First-principles data

According to PBE, hexagonal Ta2NbN3 (space group P-6) (-3.6% isotropic strain within the (0001) plane) has a strain normal to the (0001) plane of 2.003 %.
At the PBEsol level, Sn2TiSiO8 (space group Cmm2) shows a lattice constant a of 6.463 Å, a lattice constant b of 6.491 Å, a lattice constant c of 6.052 Å, a density of 5.774 g/cm³ and a mean distance to the nearest neighbour of 1.886 Å.